| Formula | Symmetry | Case | Method | Remark | Result |
|---|---|---|---|---|---|
| Pb3Zr5Te | No. 193 | r2SCAN lattice parameters and atomic positions | LAK | - | product of bulk resistivity and electron mean free path for current along a, with constant mean free path 56.0 ×10⁻¹⁶ Ω m²; ρ₀λ product along c (constant mean free path approximation) 31.3 ×10⁻¹⁶ Ω m²; ρλ product (constant mean free path, from the direction-averaged conductivity) 44.4 ×10⁻¹⁶ Ω m² |
| Ag in place of one Al atom 4.7 Å below the Al-terminated θ-CuAl2(001) surface | - | - | r²SCAN+rVV10 on rescaled rev-vdW-DF2 geometries | the same calculation in rev-vdW-DF2 missed its lab check on pure metals | E_sub (Ag replacing Al, solid Ag and Al as references) 0.52 eV |